Simulation summary

Formula & Space group & System & Functional & Remark & Result \\
\hline
bare amorphous InGaZnO$_4$ substrate & - & Cl atom (bonded to Cl, and to Zn of the surface) of intact adsorbed Cl2, coverage 0.86 per nm² & r2SCAN on r2SCAN+rVV10 geometries & one small patch, and a learned potential made the glass; partly dissociated, with a bond stretched by over 18%; at best metastable, as a reacted form is lower & Bader effective charge of chlorine in the ground state -0.39 e; final-state Bader charge of Cl, including the core-hole charge 0.12 e; ΔN$_{Bader}$ of the adsorbate (core-hole state minus ground state, overestimates charge transfer) 0.41 \\
reaction Ti(CH3)2Cp2* + H* → Ti(CH3)2(Cp)* + CpH* on Si-terminated C54-TiSi2(111) & - & - & harmonic transition-state theory on optB88-vdW//rev-vdW-DF2 & the same calculation in rev-vdW-DF2 missed its lab check on barriers; only an estimate, as no saddle converged & 200 °C forward rate constant per site at unit coverages, log10(k/s⁻¹) -7.7; 300 °C forward rate constant per site at unit coverages, log10(k/s⁻¹) -4.0; 400 °C forward rate constant per site at unit coverages, log10(k/s⁻¹) -1.4; log10 of the reverse reaction rate per site in s⁻¹ at unit coverages and 300 °C -1.3 \\
a-Al$_2$O$_3$ slab with 7.2 surface OH per nm² & - & reaction [C3H7O]* + MoO2Cl2 → Cl* + [C3H7O]MoO2Cl at a full inhibitor layer of isopropanol (bound by iPrOH + OH* → C3H7O* + H2O; 3.6 per nm²), less one molecule per cell,, 1.11 nm² cell & optB88-vdW//r2SCAN+rVV10 & not checked against measurements; one patch of a glass that a learned potential made; the slab has a lower form & reaction energy with the products still adsorbed, referenced to the separated reactants -0.81 eV; reaction energy to the fully separated products, referenced to the separated reactants -0.02 eV \\
gaseous ZrCl(NH2) & - & name: amidochlorozirconium & ωB97X-D3(BJ) & a ground state's spin is unsure & internuclear separation R(Zr–Cl) 2.371 angstrom; internuclear separation R(Zr–N) 2.025 angstrom; Cl–Zr–N valence angle 133 deg \\
gas-phase dissociation AlMe3(NH3)⁺ → AlMe3 + NH3⁺ & - & - & ωB97M-V//ωB97X-D3(BJ) & not checked against measurements & reaction energy for dissociation at 0 K 3.08 eV \\
clean Ru(0001) & - & reaction [C2H3O2]* + AlMe3 → Me* + [C2H3O2]AlMe2* (AlMe3 = trimethylaluminium) at a full inhibitor layer of acetic acid (bound by AcOH → C2H3O2* + ½ H2; 7.6 per nm²), less one molecule per cell,, 1.57 nm² cell, gas at 10 Pa & transition-state theory on optB88-vdW//r2SCAN+rVV10 & not checked against measurements; a higher saddle may lie on the way; an unconfirmed saddle; with estimated vibrations & log10(r$_{net}$ / s⁻¹) per site at 150 °C, competing reactions neglected -2.3; log10(r$_{net}$ / s⁻¹) per site at 250 °C, competing reactions neglected -2.1; log10(r$_{net}$ / s⁻¹) per site at 350 °C, competing reactions neglected -2.0 \\
AlMe3 adsorbed on fluorinated anatase TiO2(101), with 5.2 terminal F and 5.2 bridging F per nm² & - & coverage 0.86 per nm², intact & r2SCAN+rVV10 & not checked against measurements; the gap nearly closes, so it's sensitive to the cell and method; counts from the monomer, though the vapour can be largely dimers; at best metastable, as a reacted form is lower in r2SCAN+rVV10 & adsorption energy E$_{ads}$ (negative = exothermic) -0.86 eV \\
beta-Ga$_2$O$_3$ & - & pair made of a magnesium atom occupying a gallium lattice site and a carbon atom occupying an oxygen lattice site, in its lowest form at each charge & HSE06 & the pair may not be bound; the supercell may bias an open shell's anisotropy; its two charges lie on unlike sites or axes; a charge isn't stable at this strain; not checked against measurements & thermodynamic transition level ε(0/-1) relative to the valence band maximum under -2% biaxial strain in the (001) plane 3.847 eV \\
the aqueous cleavage of the Si-O bond of Si(NH2)2(OH)-OSiH3 (a cluster model of silicon oxynitride) by HF2⁻ & - & 3 further explicit waters, etchant at 1 mol/L, associative path & r2SCAN-D4/SMD//B3LYP-D4 & this method missed its lab check; the change with temperature is unreliable; probably overstates the barrier, as another protonated group would leave first & log10 of the Eyring rate constant per bond (s⁻¹) at 80 °C and 1 M etchant 2.0 \\
Si & Fd-3m & cleavage through a sheet of interstitial He in the (111) plane, 1.95 He per nm² or 1 per 4 primitive cells of the plane, neutral cell, cut between atomic planes 2.36 Å apart & r2SCAN+rVV10 on r2SCAN geometries & not checked against measurements; may depend on the slab's thickness; less certain, as the guest may lift the face's reconstruction & change in relaxed work of separation per He atom (bulk-to-surface segregation energy, negative if embrittling) -1.12 eV; change in relaxed work of separation ΔW$_{sep}$/W$_{sep}$,0 relative to the pure crystal -10.6 %; relaxed work of separation W$_{sep}$ (both surfaces combined) 2.95 J/m^2 \\
reaction 2 NiCp(NO)(g) + 2 SiHCl3(g) + H2(g) → Ni2Si(s) + SiCl4(g) + 2 CpH(g) + 2 NO(g) + 2 HCl(g) & - & - & optB88-vdW//rev-vdW-DF2 & this method missed its lab check, putting depositions too far uphill & ΔE$_{el}$ for the reaction 2.04 eV; reaction free energy at 200 °C with each gas at 1 bar 0.59 eV; reaction free energy at 300 °C with each gas at 1 bar 0.29 eV; reaction free energy at 400 °C with each gas at 1 bar 0.00 eV \\
Pt(CH3)2(CO)2 adsorbed on Si-terminated PtSi(011) (axes b < a < c) & - & - & rev-vdW-DF2 & - & nearest-neighbour Pt_ads–Si_surf distance 2.36 angstrom; nearest-neighbour C_ads–Si_surf distance 2.02 angstrom; maximum Pt-C bond length within the adsorbate 2.18 angstrom; maximum C-O bond length within the adsorbate 1.19 angstrom \\
bare amorphous HfO2 & - & etch step *HfF3 + HF(g) → *HfF3-F + H (on 1 O) (HF splitting its H-F bond; once the site has reacted with 3 HF), 1.19 nm² cell & r2SCAN+rVV10 & not checked against measurements; one patch of a glass that a learned potential made; other bonds change too; the product isn't quite the equation's & reaction energy from the separated reactants to the product -0.63 eV \\
amorphous In-Ga oxide (In:Ga = 1:2) & - & Ga atom (neighbours O at 1.88, 1.90, 1.94 and 2.13 Å; nearest metal In at 3.00 Å; 1.93 Å from the defect) at an O vacancy (charge +1; the missing O was bonded to 1 In and 2 Ga; nearest metals Ga at 1.5 Å, Ga at 1.9 Å, In at 2.4 Å, Ga at 3.5 Å and Ga at 3.5 Å) & r2SCAN & not checked against measurements; a learned potential made the glass; this method's Ga and In couplings were 30 to 70% too small in two measured radicals; the isotropic part lacks core polarization; this form is never the stable one in HSE06 & isotropic average Tr(A)/3 of the ⁶⁹Ga hyperfine tensor 501 MHz; smallest-magnitude ⁶⁹Ga A-tensor principal value 469 MHz; intermediate-magnitude principal component of the gallium-69 hyperfine interaction 472 MHz; ⁶⁹Ga hyperfine tensor eigenvalue of greatest magnitude 563 MHz \\
zinc-blende BP & F-43m & Y on B's site & G0W0 from r2SCAN + r2SCAN relaxation energies & less sure for a partly filled d or f shell; not converged with the cell's size; not checked against measurements & transition level ε(+/0) measured from the VBM 0.94 eV \\
non-crystalline In–Ga–Zn oxide with [In]:[Ga]:[Zn] = 2:1:1 & - & Zn atom (bonded to 4 O at 1.91 to 2.08 Å), defect-free, quenched sample 1 & r2SCAN with semicore states & such values missed their lab check; a learned potential made the glass; the sign means little, as η is near 1 & ⁶⁷Zn NQCC (C_Q) -21.8 MHz \\
zinc-blende GaAs & F$\bar{4}$3m & phosphorus atom occupying a gallium lattice site, charge +2, no free-carrier scattering & r2SCAN + T-matrix and Boltzmann transport & this method missed its lab check on dopants that give free carriers; the defect's scattering is probably a little low & lattice heat conductivity for 1 × 10¹⁷ defects per cubic centimetre at 300 K 42.6 W/(m·K); lattice thermal conductivity κ$_L$ (300 K, 1e18 defects/cm³) 42.4 W/(m·K); κ$_{ph}$ (T = 300 K, n$_{def}$ = 1 × 10¹⁹ cm⁻³) 40.8 W/(m·K); lattice heat conductivity for 1 × 10²⁰ defects per cubic centimetre at 300 K 32.3 W/(m·K); lattice thermal conductivity at 300 K for a defect concentration of 1 × 10²¹ cm⁻³ 18.0 W/(m·K) \\
amorphous SiO$_2$ surface with OH at an areal density of 4.1 nm⁻² & - & adsorbed atomic S, coverage 0.69 per nm² & r2SCAN on r2SCAN+rVV10 geometries & one small patch, and a learned potential made the glass; the surface is metastable, as it has a lower form; a bond of the surface opens & adsorption-induced vacuum level shift ΔE$_{vac}$ (relative to the surface without adsorbate) -0.02 eV \\
HCO adsorbed on the Rh (211) facet & - & - & rev-vdW-DF2 & - & total net Bader charge summed over the adsorbate atoms -0.57 e; ΔΦ upon adsorption (1 adsorbate per 1.07 nm²) -0.02 eV; ω$_{max}$ of the adsorbate (harmonic) 2341 1/cm \\
tetragonal (P42/nmc) ZrO2 with Y on 3.12% of the cation sites and Ta on 3.12% of the cation sites & - & stress-free, one quasi-random Zr30YTaO64 cell & PBEsol & not checked against measurements & minimum pseudocubic lattice parameter 5.072 angstrom; intermediate edge length of the pseudocubic cell 5.076 angstrom; maximum pseudocubic lattice parameter 5.183 angstrom \\
the aqueous cleavage of the Si-O bond of Si(OSiH3)2(OH)-OSiH3 (a cluster model of SiO2) by H2SO4 & - & 3 further explicit waters, etchant at 1 mol/L, its parts already together, associative path & ωB97M-V/C-PCM//B3LYP-D4 & this method missed its lab check; the change with temperature is unreliable & log₁₀(k$_{TST}$/s⁻¹) per bond (80 °C, [preassociated etchant] = 1 M) 1.0; log₁₀(k$_{TST}$/s⁻¹) per bond (160 °C, [preassociated etchant] = 1 M) 1.2 \\
gaseous AlF3(PMe3)⁺ & - & doublet, in loosely held pieces, cation of: trifluoro(trimethylphosphine)aluminium & ωB97X-D3(BJ) & - & shortest Al–F interatomic distance 1.620 angstrom; internuclear separation R(Al–P) 3.625 angstrom \\
gaseous AlMeCl2 & - & name: dichloro(methyl)aluminium & r2SCAN-D4//ωB97X-D3(BJ) & - & adiabatic ionization energy 9.98 eV \\
Si–O scission in Si(OH)$_3$-OH(aq) by F⁻(aq) & - & 3 further explicit waters, etchant at 1 mol/L, associative path & LC-ωPBE-D3(BJ)/SMD//B3LYP-D4 & this method missed its lab check & ΔG(separated reactants → reactant complex) at 25 °C 14.7 kJ mol⁻¹; first transition-state free energy referenced to the reactants at infinite separation (silicon–fluorine bond formation, 25 °C) 46.6 kJ mol⁻¹; G$_{rel}$ of the intermediate (adduct, 25 °C, separated reactants as reference) 37.2 kJ mol⁻¹; ΔG‡ of TS2 (Si–O scission with 2 H transfers, 25 °C) measured from the separated reactants 82.8 kJ mol⁻¹; Gibbs free energy of the product complex relative to the separated reactants at 25 °C 32.2 kJ mol⁻¹ \\